An O atom (bonded to 2 In and 2 Zn; 3.28 Å from the defect) at two interstitial H from a split H2 (charge 0; as one H on metal and a hydroxyl; the metals nearest to either H are Zn at 1.6 Å, Zn at 2.4 Å, Zn at 2.5 Å, In at 2.6 Å and In at 2.7 Å) in indium zinc oxide (amorphous, 1 In per 5 Zn) was studied in HSE06 on r2SCAN geometries (remark: such values missed their lab check; a learned potential made the glass; includes a lasting rearrangement of the glass), where its quadrupole coupling C_Q of ¹⁷O equals -3.40 MHz.
An O atom (neighbours Zn at 2.01 Å (which has 3 O), In at 2.05 Å (6 O), Zn at 2.09 Å (4 O), In at 2.18 Å (6 O); 2.76 Å from the defect) at an O vacancy (charge 0; the missing O was bonded to 1 In and 2 Zn; nearest metals Zn at 1.6 Å, Zn at 1.6 Å, In at 1.8 Å, In at 3.1 Å and In at 3.6 Å) in indium zinc oxide (amorphous, 5 In per 1 Zn) was studied in HSE06 on r2SCAN geometries (remark: such values missed their lab check; a learned potential made the glass), where its quadrupole coupling C_Q of ¹⁷O equals 3.14 MHz and its field-gradient asymmetry η equals 0.80.